## 2H-CoAgO2 (11-20), slab thickness = 5.8 Å
DFT-PBE results
γ_surf: 1.2 J/m^2

## hexagonal In9Ni2K (P6/mmm), neutral indium monovacancy (next to 8 In and 2 Ni), 24-atom cell, chemical potentials of the pure elements
SevenNet-l3i5 (machine-learned potential) results
E_form: 0.3 eV